{"compound": "MgSc₂Fe", "space_group": "P4/mmm, tetragonal", "system": "-1% equibiaxial strain in (001)", "method": "PBEsol", "remark": "doubtful", "average vF [10⁵ m/s]": 3.349}
{"compound": "CaAl2Sb", "space_group": "P4/mmm", "method": "optPBE-vdW", "remark": "doubtful", "average vF [10⁵ m/s]": 6.735}